Computed values

Within hybrid DFT (HSE06), Sc2Al3Ge2 (C2/m, #12) is found to have a density of states within about 0.4 eV of the Fermi energy of 0.256 states/eV per atom.
A neutral arsenic-on-nickel antisite defect in SrNi4SbAs2 (P4/mmm, #123) (simulation box of 32 atoms) was studied in DFT (r2SCAN), where its density of states within about 0.4 eV of the Fermi energy equals 0.570 states/eV per atom.
SnHfNb2S8 (P2/m) was studied in MS-B86bl, where its density of states within about 0.4 eV of the Fermi energy equals 0.415 states/eV per atom.
Within HISS, a nickel dopant on an iridium site (next to 3 Al and 6 Th) in ThIrAl (P31m, #157) (1 in every 9 substituted) is found to have a density of states within about 0.4 eV of the Fermi energy of 0.455 states/eV per atom.
A neutral titanium-on-zirconium antisite defect (site 1 of 2) in Zr3Ti3Au2 (Pmm2, #25) (simulation box of 32 atoms) was studied in DFT-PBEsol, where its density of states within about 0.4 eV of the Fermi energy equals 1.090 states/eV per atom.
Within DFT (r2SCAN), distrontium copper trioxide (Immm, #71) is found to have a density of states within about 0.4 eV of the Fermi energy of 0.136 states/eV per atom.
The neutral molybdenum vacancy in W2MoGe2Si4 (I4mm, #107) (simulation box of 36 atoms) was studied in BEEF-vdW, where its density of states within about 0.4 eV of the Fermi energy equals 0.207 states/eV per atom.
Within DFT (r2SCAN), Sn substituting for Ti in CaTi2O4 (Cmcm) (1 in 12) is found to have a density of states within about 0.4 eV of the Fermi energy of 0.392 states/eV per atom.
Within DFT (r2SCAN), a lanthanum dopant on a calcium site in Ca2ScRh7P3 (I-4m2, #119) (1 in every 4 substituted) is found to have a density of states within about 0.4 eV of the Fermi energy of 0.579 states/eV per atom.
A neutral B interstitial in Hf2AgCu (P4mm) (32-atom cell) was studied in hybrid DFT (HSE06), where its density of states within about 0.4 eV of the Fermi energy equals 0.360 states/eV per atom.
Y4GeBiSe2 (P2/m, #10) was studied in DFT (r2SCAN), where its density of states within about 0.4 eV of the Fermi energy equals 0.269 states/eV per atom.
IrPd2Te6 (P-31m, #162) was studied in BEEF-vdW, where its density of states within about 0.4 eV of the Fermi energy equals 0.428 states/eV per atom.